formula	space group	case	functional	remark	result
OH-terminated α-cristobalite SiO2(101) with 4.9 single Si-OH groups per nm²	-	band of the antisymmetric deformation of CH3 bonded to C (4 modes per cell) at the reacting site after the step O-H* + Hf(MeCp)2Me(OMe) → O-Hf(MeCp)2Me* + MeOH, cell area 1.6 nm²	r2SCAN+rVV10	such values missed their lab check in r2SCAN+rVV10; the product may have lower forms	minimum harmonic wavenumber among the band's modes 1469 1/cm; harmonic wavenumber of the highest mode in the band 1503 1/cm
the reaction Si3H8* → SiH3SiHSiH3* + H* on Co/Si-terminated CoSi(100) precovered with 0.6 iPr-dad per nm²	-	1.56 nm² cell, iPr-dad: 1,4-diisopropyl-1,4-diazabutadiene	r2SCAN+rVV10//rev-vdW-DF2	the same calculation in rev-vdW-DF2 missed its lab check on clean surfaces' barriers; the slab's lower magnetic state isn't used	reverse Ea relative to isolated adsorbed products 1.00 eV; transition-state level on the energy profile, with the gas-phase reactant as zero -3.71 eV
GaAs(110), with one OH on each top Ga and one H on each top As	-	band of the O-H stretch of OH bonded to Ga (4 modes per cell) at the reacting site before the step O-H* + SiMe3(NMe2) → O-SiMe3* + HNMe2, 1.4 nm² cell	r2SCAN+rVV10	not checked against measurements	surface-normal component of the infrared intensity per cell 40 km/mol
amorphous In-Ga-O with In:Ga = 1:5	-	O atom (bonded to 1 In and 2 Ga; 2.88 Å from the defect) at an O vacancy holding one H (charge +1; as H on metal; the missing O was bonded to 3 Ga; nearest metals Ga at 1.9 Å, Ga at 2.1 Å, Ga at 2.4 Å, Ga at 3.4 Å and Ga at 3.6 Å)	r²SCAN	not checked against measurements; a learned potential made the glass; includes a lasting rearrangement of the glass; without the cell's charged background, about 0.2 eV higher per unit of positive charge; with the core hole its sign may differ	initial-state oxygen 1s core-electron binding energy minus its mean value in the film without defects 0.14 eV; O 1s binding energy shift in the initial-state approximation, relative to the same atom without the defect 0.22 eV
α-Al2O3	R-3c	Ca on Al's site next to a vacancy of O, in its lowest form at each charge	HSE	the supercell may bias an open shell's anisotropy; not checked against measurements	slope of the defect formation energy versus biaxial strain in the (001) plane (tensile positive) for charge state 0 -281 meV/%; lowest slope of formation energy vs. tensile strain among defect orientations, uniaxial stress along [100], charge 0 -118 meV/%; dE_f/dε for uniaxial stress ∥ [100] (ε > 0 in tension, q = 0, max. over orientations) -71 meV/%
bare (0001)-oriented Ru	-	band of the bend of CH bonded to two C and Ru (mixed with the bend of NH bonded to C and Ru; the 3rd highest in wavenumber of 7 such; one mode per cell) at the reacting site after the step aniline → NHPh* + H* (aniline dissociates at a bond to H), cell area 1.0 nm²	r2SCAN+rVV10	not checked against measurements; the product may have lower forms	surface-normal component of the infrared intensity per cell 0.0 km/mol
amorphous Ga2O3	-	O atom (neighbours Ga at 1.79 Å (which has 4 O), Ga at 1.82 Å (5 O)), defect-free, quenched sample 6, 1 eV broadening, energy scale calibrated to ZnO's measured peak	r2SCAN with a full core hole	not checked against measurements; a learned potential made the glass	cross section at the 1st of 2 maxima in the O K-edge NEXAFS spectrum 1.02 Mb; peak absorption cross section at the oxygen K edge (2nd peak out of 2) 0.73 Mb
β-trisilicon tetranitride	-	nearest-neighbor P_Si–P_Si pair, overall spin moment 1 μB when the defect charge is +1, 0 μB when it is 0, metastable arrangement when it is 0	HISS	one charge is never the lowest (negative U); this method missed its lab check	(0/+) thermodynamic transition level above the valence band edge 3.52 eV; (0/+) thermodynamic transition level below the conduction band edge 3.11 eV
monoclinic zirconium oxide	-	Ni_Zr center, charge +2, spin 1, about C1 symmetry, nucleus: O with 3 Zr at 2.06 to 2.14 Å, 4.73 Å from the atom with the most spin	HSE	a lower, rearranged state exists	smallest-magnitude principal value of the ¹⁷O hyperfine tensor 0.82 MHz; ¹⁷O principal hyperfine coupling constant (middle by magnitude) 1.01 MHz; largest-magnitude principal value of the ¹⁷O hyperfine tensor -16.0 MHz; core-polarisation term of the isotropic ¹⁷O HFCC 4.74 MHz
a-InGaZnO4 obtained at a quenching rate of 270 K ps⁻¹	-	O atom (bonded to 1 In, 1 Ga and 1 Zn; 3.87 Å from the defect) at interstitial H (charge -1; as a hydroxyl; nearest metals Zn at 2.3 Å, Zn at 2.4 Å, In at 3.0 Å, Ga at 3.0 Å and In at 3.0 Å)	r²SCAN	not checked against measurements; a learned potential made the glass; metals trap two of the electrons, and in HSE06 such forms are almost never as stable as charge +1; without the cell's charged background, about 0.2 eV higher per unit of positive charge; with the core hole its sign may differ	initial-state oxygen 1s core-electron binding energy minus its mean value in the film without defects -0.01 eV; O 1s binding energy shift in the initial-state approximation, relative to the same atom without the defect 0.05 eV
reaction AlH3(N(CH3)3)* → AlH3* + N(CH3)3* on Al/Ni-terminated NiAl(110) precovered with 1.2 iPr-dad per nm²	-	1.64 nm² cell, iPr-dad: 1,4-diisopropyl-1,4-diazabutadiene	r2SCAN+rVV10//rev-vdW-DF2	the same calculation in rev-vdW-DF2 missed its lab check on clean surfaces' barriers; the barrier may be too high, as the path starts above the reactants' lowest state	activation barrier relative to the adsorbed reactant 0.98 eV; transition-state level on the energy profile, with the gas-phase reactant as zero -1.27 eV
amorphous Ga-Zn-O with Ga:Zn = 2:1	-	Ga atom (bonded to 4 O; 2.43 Å from the defect) at interstitial H (charge +1; as a hydroxyl; nearest metals Ga at 2.4 Å, Zn at 2.5 Å, Zn at 2.6 Å, Ga at 2.8 Å and Ga at 3.1 Å)	r²SCAN	such values missed their lab check; a learned potential made the glass	C_Q(⁷¹Ga) -18.4 MHz; asymmetry parameter η of the electric field gradient tensor 0.46
amorphous In-Ga-O with In:Ga = 2:1	-	O atom (neighbours In at 2.12 Å (which has 5 O), In at 2.20 Å (6 O), In at 2.31 Å (6 O), In at 2.33 Å (5 O)), undefected host, quenched structure no. 1, broadening width 1 eV, energies corrected to reproduce the experimental peak in ZnO	r2SCAN with a full core hole	not checked against measurements; a learned potential made the glass	cross section at the 1st of 3 maxima in the O K-edge NEXAFS spectrum 1.36 Mb; peak absorption cross section at the oxygen K edge (2nd peak out of 3) 0.98 Mb; photoabsorption cross-section σ at the 3rd of 3 O K-edge peaks 0.45 Mb
a bilayer of GaSe-type Ga2SSe (S-Ga-Ga-Se from the bottom) on HfS2 in AbC BaaB stacking	-	sites lettered from the bottom, anions in capitals, strained to a common lattice	rev-vdW-DF2	not checked against measurements; sensitive to the choice of valence shells	energy relative to AbC AccA stacking 10.15 meV per unit cell; interlayer separation measured between the facing planes of atoms 3.092 Å
aluminium antimonide	F-43m, cubic	Al PKA, E_PKA = 13.1 eV, single run, coordination 4 Sb, 144-atom box, 0 K, recoil angle ≈3° to [111] and 3° to a PKA-to-neighbor bond vector, impact parameter b = 0.1 Å for Sb 2.7 Å ahead	r2SCAN molecular dynamics	-	primary knock-on atom (PKA) kinetic energy Ek at a simulation time of 3.5 fs 12.44 eV; primary knock-on atom (PKA) kinetic energy Ek at a simulation time of 4.69 fs 11.80 eV; primary knock-on atom (PKA) kinetic energy Ek at a simulation time of 7.2 fs 9.47 eV; primary knock-on atom (PKA) kinetic energy Ek at a simulation time of 11.94 fs 2.33 eV; primary knock-on atom (PKA) kinetic energy Ek at a simulation time of 15.8 fs 0.18 eV; primary knock-on atom (PKA) kinetic energy Ek at a simulation time of 24.23 fs 5.72 eV
hydroxylated bixbyite In2O3(111) surface with a bridging OH density of 3.4 nm⁻²	-	reaction O-H* + ZrCp(NMe2)3 → O-Zr(C5H5)(NMe2)2* + HNMe2 (first ligand exchange), 1.78 nm² surface cell	HSE06-D3(BJ)//r2SCAN+rVV10	not checked against measurements	adsorption energy before reaction (negative if bound) -1.76 eV; energy change on going from the separated reactants to the separated products -1.01 eV; energy of reaction from isolated reactants to isolated products, at the best site identified -2.12 eV; reaction energy ΔE, separated reactants → adsorbed products (before desorption) -1.88 eV; desorption energy of the gaseous product 0.87 eV
Ni(111) slab with an adatom	-	reaction Ni* + Hhfac(g) → Ni(hfac)(g) + 0.5 H2(g) at the added Ni atom (originally bonded to 3 Ni), 1.30 nm² surface cell	r2SCAN+rVV10	not checked against measurements	ΔE_overall per atom removed 1.02 eV
gold	Fm-3m, cubic	substitutional Re on the Au site at the 1/2⟨110⟩ 60° dislocation, 1/2⟨110⟩(111) slip system, dislocation line along ⟨110⟩, one defect every 8.7 Å along the dislocation	GGA-PBEsol	-	Re nearest-neighbour distance in bulk 2.84 Å; Löwdin atomic charge on Re (bulk) -0.26 e
the transition state for diffusion of F into the Mo(111) surface	-	1.9 F atoms/nm², between its most stable site up to 2.15 Å deep and that 2.15 to 4.3 Å deep	rev-vdW-DF2	-	frequency ν of the softer of the two F vibrations perpendicular to the diffusion path, host held fixed 377 1/cm; vibrational wavenumber of F in the frozen host (upper of two modes normal to the path) 635 1/cm
AlN(10-10) with 1 ML NH2 atop surface Al and 1 ML H atop surface N (one per site)	-	band of the antisymmetric deformation of CH3 bonded to Si (6 modes per cell) at the reacting site after the step N-H* + SiMe3(NMe2) → N-SiMe3* + HNMe2, cell area 0.9 nm²	r2SCAN+rVV10	not checked against measurements; the product may have lower forms	surface-normal component of the infrared intensity per cell 10 km/mol
Ge-O bond breaking in the cluster Ge(GeH3)2(OH)-OGeH3, modelling the native oxide of germanium, by HF in aqueous solution	-	explicit solvation by 3 further H2O, 1 mol dm⁻³ etchant, by an associative mechanism	B3LYP-D4/C-PCM	this method missed its lab check	Gibbs free energy increase at 25 °C between the two points that define the ωB97M-V barrier 47.5 kJ mol⁻¹
reaction Al(MeCp)(CH3)2* → Al(CH3)2* + (MeCp)* on Al-terminated D023-ZrAl3(110)	-	-	optB88-vdW//rev-vdW-DF2	this method puts whole depositions too far uphill	reaction energy E_rxn, non-interacting separate adsorbates -0.21 eV
Ga dangling bond back-bonded to three N atoms near the interface of SiO2 on the polar faces of Al0.25Ga0.75N	-	0.6 Å into the Al0.25Ga0.75N from interface 1, the metal face, (0001), of Al0.25Ga0.75N against SiO2, total charge 0, reaction: among the atoms of Ga-H + H2O, a step that breaks Ga-H and O-H and forms Ga-O and H-H	r²SCAN	one path at one site in one model; not checked against measurements	initial-state energy EIS referenced to the isolated neutral passivated dangling bond and H2O(g) -2.30 eV; relative energy of the final state (zero = neutral passivated site alone + H2O gas) -1.32 eV
interstitial O defect in the near-interface region of an amorphous Al2O3/bixbyite In2O3(001) stack	-	0.0 Å into the amorphous Al2O3 from interface 2, bonded to 2 Al + 1 O at charge +2, bonded to 4 In at charge -2	r²SCAN	one site in one model; one charge is only metastable; the defect moves or rebonds away from this site; the same calculation in HSE06 missed its lab check	(0/-2) charge-transition level measured from the valence-band top of bixbyite In2O3 1.80 eV
elemental silicon-I	-	nearest-neighbor Sb_Si–Te_Si pair, N↑ − N↓ equivalent to 0 μB at q = +3 and 1 μB at q = +2	HSE	the pair isn't bound at some charges	(2+/3+) thermodynamic transition level above the valence band edge 0.07 eV; (2+/3+) thermodynamic transition level below the conduction band edge 1.07 eV
rock-salt MgO with 1 B for Mg and 1 Li for Mg in 16 formula units	-	lowest arrangement found, stress-free, space group Cm, pseudocubic axes a ≤ b ≤ c	DFT-LDA	the same calculation in r2SCAN+rVV10 missed its lab check	soft-mode frequency (E ∥ a) 446 1/cm; polar soft-mode frequency ωSM along b 446 1/cm; frequency of the c-polarised soft phonon 396 1/cm; fraction of the a-axis ionic permittivity due to the soft mode 0.12; soft-mode dielectric strength normalised to the sum over all polar phonons (E ∥ b) 0.12; fraction of the c-axis ionic permittivity due to the soft mode 0.12
a-Al3O3N	-	reaction Al-O + NH3 → Al-NH2 + H-O of one molecule with one Al-O bond, single site selected for low ETS, d(Al–O) = 1.98 Å, attacked Al bonded to 4 O + 1 N, leaving O to 3 Al, ∠Al–O–Al = 89° and 138° from this bond	r2SCAN+rVV10	a learned potential made the glass; other bonds change too; rough, as the saddle's unstable mode wasn't resolved; the attacked bond doesn't fully break; a higher saddle may lie on the way	zero-point energy correction to the transition-state energy relative to the free gas and the empty glass 0.07 eV
MoCl4(a) + H(a) → MoCl3(a) + HCl(a) on Mo5Si3(110) (Si-terminated)	-	-	harmonic transition-state theory on RPBE//rev-vdW-DF2	a bond is so stretched that an adsorbate may be little more than its pieces; the barrier may be far too high, as the path may not begin at the reactant's lowest pose; the path may not begin at the reactant's pose; only an estimate, as no saddle converged; further bonds break past the saddle	base-10 logarithm of the per-site forward rate constant in s⁻¹ at 200 °C and unit coverages -9.7; base-10 logarithm of the per-site forward rate constant in s⁻¹ at 300 °C and unit coverages -5.6; base-10 logarithm of the per-site forward rate constant in s⁻¹ at 400 °C and unit coverages -2.7
a-In-Ga-Zn-O (In:Ga:Zn = 4:1:1) containing an O_i defect	-	at a site where it rests at charge 0 as a peroxide ion, with O bonded to Ga at 1.94 Å, Zn at 2.11 Å, In at 2.47 Å, and O bonded to In at 2.25 Å, In at 2.29 Å, Fermi level at the conduction band minimum, against ½O2	DD-PBE0	a learned potential made the glass; not checked against measurements, and a related check on crystals missed; a single hole may be bound too weakly; one site in one model	formation energy in charge state -1 -0.12 eV
a-Ru35Ti65	-	structure obtained by quenching the liquid	r2SCAN on PBEsol geometries	one sample is partly crystalline; a learned potential made the glass	DOS at the Fermi level 0.95 states/(eV atom)
titanium(III) nitride	Fm-3m, cubic	close-packed A-type ledge, whose riser is a square microfacet, on the (111) face (titanium termination), single-height step on vicinal (335) with 9.5 Å wide terraces, no reconstruction, PBEsol lowest-energy edge at midpoint chemical potentials, minimum coordination number 3 at N, 1.3 extra N atoms per repeat unit with respect to the bulk and terraces	GGA-PBEsol	the same calculation in r2SCAN+rVV10 missed its lab check; the unreconstructed terrace may be unstable against steps	ledge energy per edge period with μ at the mean of its pure-element bounds -623 meV; step formation energy β per unit length (chemical potentials halfway between the elemental limits) -209.1 meV/Å; formation energy per step period at the chemical potential of elemental titanium 1969 meV; formation energy per step period at the chemical potential of elemental nitrogen -3214 meV
Cl-doped amorphous Ga-Zn-O (one Cl_O, Ga:Zn = 5:1)	-	O site originally coordinated by two Ga at 1.81 and 1.92 Å and one Zn at 2.02 Å	HSE06 (relaxed in HSE06)	a learned potential made the glass; not checked against measurements; one site in one model	Fermi level, counted upwards from the conduction band minimum, at which the ion takes two electrons and parts into a neutral O vacancy and a distant ion (charge +1) -0.18 eV